V₂Mg₃O₈ in No. 64, H_O defect (site 1 of 3), 1 of 16 replaced by r2SCAN → net spin moment of the cell 1 μB, largest spin moment on one atom 0.725 μB
cation-ordered rock-salt NbLi₃O₄, Fe_Nb defect, 1 of 4 replaced by v2-sregTM → net spin moment of the cell 3 μB, largest spin moment on one atom 2.205 μB
FeRbSe₂ in No. 15, neutral Va_Rb defect, supercell size: 32 atoms by r2SCAN (remark: doubtful: the moment doesn't fit the electron count, so bands are partly filled on this k-mesh) → net spin moment of the cell 0.547 μB, largest spin moment on one atom 3.411 μB
Rb₂TeAt₆ in No. 87, neutral At_Te defect, supercell size: 36 atoms by PBEsol (remark: doubtful: the moment doesn't fit the electron count, so bands are partly filled on this k-mesh) → net spin moment of the cell 0.501 μB, largest spin moment on one atom 0.132 μB